At the SCAN+rVV10 level, HfWMo2Te8 (C2) (remark: doubtful: the cell and its end members may not have kept one structure) shows an enthalpy of mixing ΔH_mix from the Cmm2 end members WMoTe4 and HfMoTe4 of 21.38 meV per atom.